Simulation summary

We ran r2SCAN+rVV10 on a surface Ta atom (bonded to 3 N and H, and to C and Si of the adsorbate; level with the adsorbate-free surface's top heavy atom; one of 2 alike) beside reacted SiMe3Cl (split into C2H6Si (on Ta), CH3 (on Ta) and Cl (on Ta)) on bare θ-TaN(0001), ending in Ta (coverage 1.12 per nm²) (remark: the surface is metastable, as it has a lower form; other products may be lower) and found that its length of the shortest tantalum–nitrogen bond is 2.24 Å, its maximum Ta–N bond length is 2.26 Å, its Ta–H bond length is 2.26 Å, its Ta(surface)-C(adsorbate) bond distance is 2.49 Å and its Ta(surface)-Si(adsorbate) bond distance is 2.66 Å.